Calculated properties

formula, space group, case, functional, remark, result
Fe2Ir3Zn, "P4/mmm, tetragonal", "(110) facet, 5.7 Å thick", LDA, -, density of states within about 0.2 eV of the Fermi level 1.258 states/eV per atom; spin polarisation near the Fermi level 9.41 %; largest spin moment on one atom 2.593 μB
BaPdGe, "P213, cubic", "(001) facet, 13.5 Å thick", HSE, -, density of states within about 0.2 eV of the Fermi level 0.403 states/eV per atom
MgNi2In4, "R-3m, rhombohedral", -, WC, -, density of states within about 0.2 eV of the Fermi level 0.472 states/eV per atom
La4AuAg2Ga, "R-3m, rhombohedral", -, GGA-PBEsol, -, density of states within about 0.2 eV of the Fermi level 0.939 states/eV per atom
NdCuAl3, "I4mm, tetragonal", -, BEEF-vdW, -, density of states within about 0.2 eV of the Fermi level 1.120 states/eV per atom; spin polarisation near the Fermi level 68.34 %; largest spin moment on one atom 3.090 μB
Be2Hf, P6/mmm, "(11-20) surface, 7.5 Å film", LDA, -, density of states within about 0.2 eV of the Fermi level 1.016 states/eV per atom
Mg4Y3Cu2, -, "(001) film, about 8 Å thick (on the ordered crystal's own axes)", r²SCAN, -, density of states within about 0.2 eV of the Fermi level 0.673 states/eV per atom
Mo6Ag, "Fmmm, orthorhombic", "(010) facet, 10.9 Å thick", AM05, -, density of states within about 0.2 eV of the Fermi level 0.759 states/eV per atom
MgSc2B6, "P6/mmm, hexagonal", "(10-10) facet, 14.0 Å thick", r²SCAN, -, density of states within about 0.2 eV of the Fermi level 0.211 states/eV per atom
LaNi2GeSb, "P4/nmm, tetragonal", "(110) facet, 6.4 Å thick", HSE, -, density of states within about 0.2 eV of the Fermi level 0.622 states/eV per atom
1T-PdSe2, -, -, BEEF-vdW, -, density of states within about 0.2 eV of the Fermi level 0.408 states/eV per atom; mean Fermi velocity 5.410 10⁵ m/s
Ca2Ni, "Cmcm, orthorhombic", "(001) facet, 11.9 Å thick", r²SCAN, -, density of states within about 0.2 eV of the Fermi level 0.754 states/eV per atom
Cu8Se, "I4/mmm, tetragonal", "(100) facet, 11.7 Å thick", GGA-PBEsol, doubtful, density of states within about 0.2 eV of the Fermi level 0.278 states/eV per atom
VW3N4, "Imm2, orthorhombic", "(100) facet, 5.7 Å thick", HSE, -, density of states within about 0.2 eV of the Fermi level 0.260 states/eV per atom
V2Se, "P4/nmm, tetragonal", "free-standing 2D crystal, number of layers: 1", HSE06+D3(BJ), -, density of states within about 0.2 eV of the Fermi level 0.612 states/eV per atom
WMoGe4, P4/mmm, "(110) surface, 11.7 Å film", r²SCAN, -, density of states within about 0.2 eV of the Fermi level 0.579 states/eV per atom